DFT results

Calculations on Rb$_2$ZnCl$_2$Br$_2$ (I4/mmm) with SevenNet-l3i5 (machine-learned potential) (remark: without LO-TO splitting) yield a highest Γ-point phonon frequency of 160 1/cm. With DFT-PBEsol, we obtain for Fe2Pt3Pd7 (C2/m) (remark: without LO-TO splitting) a highest Γ-point phonon frequency of 236 1/cm. Calculations on KIrSe2 (P-3m1) with GAM (remark: without LO-TO splitting) yield a highest Γ-point phonon frequency of 193 1/cm. Calculations on orthorhombic Co4Ir2MoW (Amm2) with SevenNet-0 (machine-learned potential) (remark: without LO-TO splitting) yield a highest Γ-point phonon frequency of 239 1/cm.